Calculated properties

| Formula | Space group | Case | Theory | Volume [Å^3/atom] |
|---|---|---|---|---|
| iron rhodium fluoride (FeRhF8) | #12 | - | r2SCAN+U | 15.5 |
| Heusler GaNbRu2 | - | - | PBEsol | 14.4 |
| PbCl2·2H2O | #1 | - | r2SCAN+rVV10 | 15.4 |
| yttrium nickel manganese oxide (YNiMn2O6) | #7 | - | r2SCAN+U | 10.3 |
| radium barium lead germanide (Ra4Ba4PbGe3) | #6 | - | r2SCAN+rVV10 | 41.4 |
| Br2Cl2Re | #43 | - | r2SCAN+rVV10 | 25.3 |
| NaRh2B2 | C2/m | no spin | r2SCAN | 14.4 |
| TlScF4 | Cmcm | - | r2SCAN0 | 17.7 |
| Mn2SeS | P-6m2 | - | r2SCAN+rVV10 | 18.1 |
| Na2BeP2 | P-421m | - | r2SCAN+rVV10 | 16.9 |
| AlH8O8P | #120 | - | r2SCAN+rVV10 | 9.4 |
| Mg5Ni2Co3O9 | Pmm2 | - | r2SCAN | 9.3 |